PBEsol + Boltzmann transport with electron-phonon scattering predicts that SnCa in Cmcm, #63 (axes c < a < b) (remark: the same calculation in r2SCAN missed its lab check) has a ρ$_{ph}$ along the a axis at 295 K of 36.5 μΩ-cm, an electron-phonon resistivity at 295 K along [010] of 60.3 μΩ-cm, a ρ$_{ph}$ along the c axis at 295 K of 29.7 μΩ-cm, a resistivity due to phonon scattering at T = 295 K (1/σ$_{avg}$, with σ averaged over directions) of 38.6 μΩ-cm and an electron mean free path at 295 K, ρλ/ρ$_{ph}$ of 6.60 nm.
PBEsol + Boltzmann transport gives D022 Pd$_3$Ta in I4/mmm, #139 (remark: the same calculation in r2SCAN missed its lab check) a ρ$_{ph}$ along the a axis at 295 K of 8.70 μΩ-cm, a ρ$_{ph}$ along the c axis at 295 K of 11.7 μΩ-cm and an average electrical resistivity over crystal directions at 295 K, phonon scattering only of 9.50 μΩ-cm.
r²SCAN + Boltzmann transport with electron-phonon scattering predicts that Heusler Ga$_2$IrLi (remark: this method missed its lab check) has an intrinsic (phonon-limited) resistivity ρ at 295 K of 17.5 μΩ-cm and an electron mean free path at 295 K, ρλ/ρ$_{ph}$ of 4.72 nm.
RPBE + Boltzmann transport gives hcp Ca in P63/mmc a ρ$_{ph}$ along the a axis at 295 K of 8.50 μΩ-cm, a ρ$_{ph}$ along the c axis at 295 K of 6.56 μΩ-cm and an average electrical resistivity over crystal directions at 295 K, phonon scattering only of 7.74 μΩ-cm.
RPBE + Boltzmann transport with electron-phonon scattering predicts that CsCl-type GaIr (remark: the same calculation in r2SCAN missed its lab check) has an intrinsic (phonon-limited) resistivity ρ at 295 K of 12.7 μΩ-cm and an electron mean free path at 295 K, ρλ/ρ$_{ph}$ of 14.7 nm.
PBEsol + Boltzmann transport with electron-phonon scattering predicts that TiFe in Pm-3m (remark: the same calculation in r2SCAN missed its lab check) has an intrinsic (phonon-limited) resistivity ρ at 295 K of 7.15 μΩ-cm and an electron mean free path at 295 K, ρλ/ρ$_{ph}$ of 27.1 nm.
RPBE + Boltzmann transport gives PdLi in P-6m2, #187 (remark: the same calculation in r2SCAN missed its lab check) a ρ$_{ph}$ along the a axis at 295 K of 2.56 μΩ-cm, a ρ$_{ph}$ along the c axis at 295 K of 9.19 μΩ-cm and an average electrical resistivity over crystal directions at 295 K, phonon scattering only of 3.37 μΩ-cm.
RPBE + Boltzmann transport with electron-phonon scattering predicts that NiSc in Pm-3m, #221 (remark: the same calculation in r2SCAN missed its lab check) has an intrinsic (phonon-limited) resistivity ρ at 295 K of 8.41 μΩ-cm and an electron mean free path at 295 K, ρλ/ρ$_{ph}$ of 8.86 nm.